Computed values

We ran DD-r2SCANH on hexagonal AuAgCs6S2 in P-6m2 and found that its calculated electronic band gap is 3.16 eV.
We ran DFT (r2SCAN) on HfTaC2 in R-3m (-2% biaxial strain in the (10-10) plane) and found that its unit-cell edge length a is 3.220 Å, its c is 15.46 Å, its calculated density is 13.99 g/cm3, its mean nearest-neighbour distance is 2.227 Å, its shortest Hf–X distance (X in the first shell) is 2.266 Å and its longest Hf bond length in the first coordination shell is 2.293 Å. As measured, unstrained Ta0.5Hf0.5C (alloy, rock salt, Fm-3m) has a density of 13.6 g/cm³ (X-ray diffraction).
When orthorhombic Zn2Ba3Ge2 in Immm is calculated with DFT-PBEsol, the atomic volume is 29.6 Å³ per atom.
When orthorhombic Cd2Ni3Pt3 in Pmmm is calculated with DFT (r2SCAN), the longitudinal sound velocity vl (polycrystalline) is 4.337 km s⁻¹, the isotropic aggregate VS is 2.115 km s⁻¹ and the θD from elastic constants is 290.0 K.
We ran HSE06+D3(BJ) on C18H8N4O2 in C2/m (remark: doubtful) and found that its hole effective mass mh* harmonically averaged over directions is 1.842 m_0.
When rhombohedral IrLa2Ba in R-3m (on the lattice of BaLa2Co) is calculated with PET-OMat-S (machine-learned potential), the C44 is 4.91 GPa, the polycrystalline Poisson's ratio ν (Hill average) is 0.331, the longitudinal sound velocity vl (polycrystalline) is 2.242 km s⁻¹, the isotropic aggregate VS is 1.127 km s⁻¹ and the θD from elastic constants is 112.4 K.
We ran hybrid DFT (HSE06) on a 2D form of PbFI and found that its CBM depth below vacuum is 3.98 eV.
We ran optPBE-vdW on orthorhombic PdFe5Mn2 in Imm2 (remark: not the ground state) and found that its calculated electronic band gap is 0.00 eV.